First-principles data

rutile cell of 8 TiO2 formula units in which 1 Bi and 1 Ta occupy Ti sites, lowest-energy arrangement identified, zero stress, space group Cm (No. 8)
functional: r2SCAN+rVV10
remark: not checked against measurements
effective number of neighbours coordinating titanium: 5.3
greatest distance of any Ti atom from its ideal site: 0.30 Å
mean bond distance around Ta: 1.981 Å
minimum bond length around Ta: 1.883 Å
effective number of neighbours coordinating tantalum: 5.8
greatest distance of any Ta atom from its ideal site: 0.13 Å

polar Pca2₁ phase of Hf0.5Zr0.5O2 with 6.25 cat.% Ti, Hf15Zr15Ti2O64 SQS supercell, one configuration, matched to the polar phase's (001) plane at 0% biaxial strain, own lowest-energy orientation
functional: r2SCAN+rVV10
effective number of nearest neighbors of Ti: 5.9
mean bond length around Ti: 2.015 Å
effective number of nearest neighbors of Hf: 6.8
mean bond length around Hf: 2.130 Å
effective number of nearest neighbors of Zr: 6.7
mean bond length around Zr: 2.143 Å

rutile TiO2 with 2 Ti replaced by Al and 1 oxygen vacancy in a supercell of 8 formula units, most stable candidate in the search, -2% biaxially strained (100) layer with P1 symmetry
functional: r2SCAN+rVV10
remark: not checked against measurements
effective number of neighbours coordinating titanium: 5.4
greatest distance of any Ti atom from its ideal site: 0.44 Å
greatest distance of any O atom from its ideal site: 0.29 Å

perovskite SrTiO3 with 2 Ta substituting for Ti and 1 Sr vacancy per 4 formula units, lowest in energy of the arrangements tried, cell shape and volume relaxed, space group C2
functional: r2SCAN+rVV10
remark: not checked against measurements; its symmetry isn't settled
effective number of neighbours coordinating titanium: 6
greatest distance of any Ti atom from its ideal site: 0.03 Å
mean bond distance around Ta: 1.976 Å
minimum bond length around Ta: 1.929 Å
effective number of neighbours coordinating tantalum: 5.9
greatest distance of any Ta atom from its ideal site: 0.07 Å

titanium-doped ZrO2, monoclinic P21/c polymorph, 6.25% cation-site doping, Zr30Ti2O64 SQS supercell, one configuration, matched to the polar phase's (111) plane at -2% biaxial strain, own lowest-energy orientation
functional: r2SCAN+rVV10
remark: the monoclinic phase is strongly distorted
effective number of nearest neighbors of Ti: 5.2
mean bond length around Ti: 1.951 Å
effective number of nearest neighbors of Zr: 6.3
mean bond length around Zr: 2.122 Å
effective number of nearest neighbors of O: 3.2
mean bond length around O: 2.111 Å

perovskite-phase BaTiO3 with 2 interstitial hydrogen and 1 barium vacancy for every 8 formula units, lowest in energy of the arrangements tried, cell shape and volume relaxed, space group P1
functional: r2SCAN+rVV10
remark: not checked against measurements
effective number of neighbours coordinating titanium: 4.9
greatest distance of any Ti atom from its ideal site: 0.27 Å
greatest distance of any O atom from its ideal site: 0.22 Å
mean bond distance around H: 0.970 Å
minimum bond length around H: 0.970 Å
effective number of neighbours coordinating hydrogen: 1

tetragonal polymorph of HfO2 (P42/nmc) with titanium replacing 6.25% of the host cations, Hf30Ti2O64 SQS supercell, one configuration, matched to the polar phase's (111) plane at +1% biaxial strain, own lowest-energy orientation
functional: r2SCAN+rVV10
remark: the tetragonal cell is distorted, and is tetragonal only on average
effective number of nearest neighbors of Ti: 4.9
mean bond length around Ti: 1.927 Å
effective number of nearest neighbors of Hf: 6.4
mean bond length around Hf: 2.121 Å
effective number of nearest neighbors of O: 3.2
mean bond length around O: 2.107 Å

perovskite polymorph of SrTiO3, (001) film at +2% biaxial strain, space group Ima2
functional: r2SCAN+rVV10
remark: not checked against measurements
effective number of neighbours coordinating titanium: 5.5
greatest distance of any Ti atom from its ideal site: 0.16 Å
greatest distance of any O atom from its ideal site: 0.17 Å

SrTiO3 (perovskite, 4 f.u.) with 1 In-for-Ti and 1 Nb-for-Ti substitutions, lowest in energy of the arrangements tried, cell shape and volume relaxed, space group P1
functional: r2SCAN+rVV10
remark: not checked against measurements
effective number of neighbours coordinating titanium: 5.6
greatest distance of any Ti atom from its ideal site: 0.12 Å
mean bond distance around In: 2.125 Å
minimum bond length around In: 2.119 Å
effective number of neighbours coordinating indium: 6
greatest distance of any In atom from its ideal site: 0.03 Å

rutile TiO2 with 2 Ti replaced by Al and 1 oxygen vacancy in a supercell of 16 formula units, lowest arrangement found, (101) film strained 50% of the way to the lattice of MoO2, space group P1
functional: r2SCAN+rVV10
remark: not checked against measurements; the rutile cell can't hold a distortion that may lower it; for one orientation of the dopants
effective number of neighbours coordinating titanium: 5.4
greatest distance of any Ti atom from its ideal site: 0.40 Å
greatest distance of any O atom from its ideal site: 0.16 Å

rutile TiO2 with 2 Ti replaced by Ga and 1 oxygen vacancy in a supercell of 8 formula units, most stable candidate in the search, +2% biaxially strained (110) layer with P1 symmetry
functional: r2SCAN+rVV10
remark: not checked against measurements; for one orientation of the dopants
effective number of neighbours coordinating titanium: 5.4
greatest distance of any Ti atom from its ideal site: 0.30 Å
greatest distance of any O atom from its ideal site: 0.29 Å

Hf-substituted perovskite CaTiO3 (1 Hf on Ti sites per 8 formula units), fully relaxed, space group P1
functional: r2SCAN+rVV10
remark: not checked against measurements
effective number of neighbours coordinating titanium: 5.9
greatest distance of any Ti atom from its ideal site: 0.10 Å
mean bond distance around Hf: 2.049 Å
minimum bond length around Hf: 2.046 Å
effective number of neighbours coordinating hafnium: 6
greatest distance of any Hf atom from its ideal site: 0.01 Å

Ruddlesden-Popper phase Ba3Ti2O7, (001) film at +2% biaxial strain, space group Fmm2
functional: r2SCAN+rVV10
remark: not checked against measurements
effective number of neighbours coordinating titanium: 5
greatest distance of any Ti atom from its ideal site: 0.20 Å
greatest distance of any O atom from its ideal site: 0.09 Å

perovskite BaTiO3 with 1 Hf for Ti in 8 formula units, stress-free, space group R3m
functional: r2SCAN+rVV10
remark: not checked against measurements
effective number of neighbours coordinating titanium: 5
greatest distance of any Ti atom from its ideal site: 0.20 Å
mean bond distance around Hf: 2.077 Å
minimum bond length around Hf: 2.065 Å
effective number of neighbours coordinating hafnium: 6
greatest distance of any Hf atom from its ideal site: 0.05 Å

Hf-substituted perovskite BaTiO3 (5 Hf on Ti sites per 8 formula units), one quasi-random cell, stress-free, space group Amm2
functional: r2SCAN+rVV10
remark: not checked against measurements
effective number of neighbours coordinating titanium: 5
greatest distance of any Ti atom from its ideal site: 0.19 Å
mean bond distance around Hf: 2.075 Å
minimum bond length around Hf: 2.030 Å
effective number of neighbours coordinating hafnium: 6
greatest distance of any Hf atom from its ideal site: 0.04 Å

rutile TiO2 with 1 Ti replaced by Mg and 1 oxygen vacancy in a supercell of 8 formula units, most energetically favorable configuration examined, (110) film epitaxially constrained to the RuO2 lattice, symmetry P1
functional: r2SCAN+rVV10
remark: not checked against measurements; for one orientation of the dopants
effective number of neighbours coordinating titanium: 5.3
greatest distance of any Ti atom from its ideal site: 0.40 Å
greatest distance of any O atom from its ideal site: 0.20 Å

perovskite polymorph of CaTiO3, (111) film at +2% biaxial strain, space group Pc
functional: r2SCAN+rVV10
remark: not checked against measurements
effective number of neighbours coordinating titanium: 5.8
greatest distance of any Ti atom from its ideal site: 0.10 Å
greatest distance of any O atom from its ideal site: 0.45 Å

TiO2 (anatase, 8 f.u.) with B on 1 of the Ti sites and F on 1 of the O sites, lowest in energy of the arrangements tried, cell shape and volume relaxed, space group P1
functional: r2SCAN+rVV10
remark: not checked against measurements
effective number of neighbours coordinating titanium: 5.7
greatest distance of any Ti atom from its ideal site: 0.16 Å
greatest distance of any F atom from its ideal site: 0.37 Å
greatest distance of any O atom from its ideal site: 0.46 Å

titanium-doped Hf0.5Zr0.5O2, monoclinic P21/c polymorph, 18.8% cation-site doping, zero pressure, one Hf13Zr13Ti6O64 SQS
functional: r2SCAN+rVV10
effective number of nearest neighbors of Ti: 5.7
mean bond length around Ti: 1.998 Å
effective number of nearest neighbors of Hf: 6.7
mean bond length around Hf: 2.121 Å
effective number of nearest neighbors of Zr: 6.7
mean bond length around Zr: 2.131 Å

TiO2/SiO2 superlattice (anatase structure, (001) orientation), I-4m2 phase, 1/1 cation-layer periodicity, no external stress
functional: r2SCAN+rVV10
remark: not checked against measurements
effective number of neighbours coordinating titanium: 5.8
greatest distance of any Ti atom from its ideal site: 0.00 Å
greatest distance of any O atom from its ideal site: 0.18 Å

rutile TiO2/SnO2 (001) superlattice, 1 and 3 cation planes in turn, stress-free, space group Cmmm
functional: r2SCAN+rVV10
remark: not checked against measurements
effective number of neighbours coordinating titanium: 6
greatest distance of any Ti atom from its ideal site: 0.00 Å
greatest distance of any O atom from its ideal site: 0.07 Å

Sn-substituted perovskite CaTiO3 (4 Sn on Ti sites per 8 formula units), single SQS, zero stress, space group P1
functional: r2SCAN+rVV10
remark: not checked against measurements
effective number of neighbours coordinating titanium: 5.7
greatest distance of any Ti atom from its ideal site: 0.11 Å
mean bond distance around Sn: 2.047 Å
minimum bond length around Sn: 2.026 Å
effective number of neighbours coordinating tin: 6
greatest distance of any Sn atom from its ideal site: 0.02 Å

TiO2 in the anatase structure with Ti-site substitution of 3 Hf per 8 f.u., single SQS, zero stress, space group P2
functional: r2SCAN+rVV10
remark: not checked against measurements
effective number of neighbours coordinating titanium: 5.9
greatest distance of any Ti atom from its ideal site: 0.06 Å
greatest distance of any O atom from its ideal site: 0.12 Å

rutile TiO2 with 2 Ti replaced by Al and 1 oxygen vacancy in a supercell of 16 formula units, most energetically favorable configuration examined, (101) film epitaxially constrained to the RuO2 lattice, symmetry P1
functional: r2SCAN+rVV10
remark: not checked against measurements; the rutile cell can't hold a distortion that may lower it; for one orientation of the dopants
effective number of neighbours coordinating titanium: 5.6
greatest distance of any Ti atom from its ideal site: 0.40 Å
greatest distance of any O atom from its ideal site: 0.19 Å

anatase-phase TiO2 in which 1 Be and 2 Ta replace Ti atoms in a cell of 16 formula units, lowest in energy of the arrangements tried, cell shape and volume relaxed, space group P1
functional: r2SCAN+rVV10
remark: not checked against measurements
effective number of neighbours coordinating titanium: 5.9
greatest distance of any Ti atom from its ideal site: 0.07 Å
mean bond distance around Be: 1.560 Å
minimum bond length around Be: 1.537 Å
effective number of neighbours coordinating beryllium: 3
greatest distance of any Be atom from its ideal site: 0.88 Å

Ruddlesden-Popper Sr2TiO4, stress-free, space group I4/mmm
functional: r2SCAN+rVV10
remark: not checked against measurements
effective number of neighbours coordinating titanium: 6
greatest distance of any Ti atom from its ideal site: 0.00 Å
greatest distance of any O atom from its ideal site: 0.04 Å

Ruddlesden-Popper phase Sr4Ti3O10, (001) film at -1% biaxial strain, space group Cmce
functional: r2SCAN+rVV10
remark: not checked against measurements
effective number of neighbours coordinating titanium: 6
greatest distance of any Ti atom from its ideal site: 0.05 Å
greatest distance of any O atom from its ideal site: 0.18 Å

anatase TiO2 with 2 Nd for Ti and 1 O vacancy in 16 formula units, lowest arrangement found, stress-free, space group P1
functional: r2SCAN+rVV10
remark: not checked against measurements
effective number of neighbours coordinating titanium: 5.5
greatest distance of any Ti atom from its ideal site: 0.46 Å
greatest distance of any O atom from its ideal site: 0.79 Å

rutile TiO2 with 2 V for Ti and 2 N for O in 8 formula units, lowest arrangement found, stress-free, space group P1
functional: r2SCAN+rVV10
remark: not checked against measurements
effective number of neighbours coordinating titanium: 5.6
greatest distance of any Ti atom from its ideal site: 0.18 Å
greatest distance of any O atom from its ideal site: 0.10 Å
greatest distance of any N atom from its ideal site: 0.11 Å

SrTiO3 (perovskite, 4 f.u.) with 1 N-for-O and 1 F-for-O substitutions, Pm-symmetry configuration, lowest in energy of those found, stress σ = 0
functional: r2SCAN+rVV10
remark: not checked against measurements; functionals give different space groups
effective number of neighbours coordinating titanium: 5.6
greatest distance of any Ti atom from its ideal site: 0.20 Å
greatest distance of any O atom from its ideal site: 0.26 Å
greatest distance of any N atom from its ideal site: 0.23 Å
greatest distance of any F atom from its ideal site: 0.28 Å

polar Pca2₁ phase of HfO2 with 3.12 cat.% Ti, zero pressure, one Hf31TiO64 SQS
functional: r2SCAN+rVV10
effective number of nearest neighbors of Ti: 6.1
mean bond length around Ti: 2.027 Å
effective number of nearest neighbors of Hf: 6.8
mean bond length around Hf: 2.130 Å
effective number of nearest neighbors of O: 3.4
mean bond length around O: 2.125 Å

tetragonal polymorph of ZrO2 (P42/nmc) with titanium replacing 12.5% of the host cations, zero pressure, one Zr28Ti4O64 SQS
functional: r2SCAN+rVV10
effective number of nearest neighbors of Ti: 4.7
mean bond length around Ti: 1.914 Å
effective number of nearest neighbors of Zr: 6.4
mean bond length around Zr: 2.138 Å
effective number of nearest neighbors of O: 3.0
mean bond length around O: 2.102 Å